Calculated properties

At the r2SCAN+rVV10 level, an unsupported (100) nanosheet comprising 6 cationic layers of m-ZrO₂ (P21/c) (clean surface, 2×1 supercell) (remark: not checked against measurements) shows a surface stress f along the 10.47 Å cell axis (f > 0 for tension) of 0.70 N/m, a surface stress in the in-plane direction orthogonal to the 10.47 Å edge of the surface cell (positive values tensile) of -0.63 N/m and an absolute shear surface stress along the 10.47 Å lattice vector of 0.00 N/m.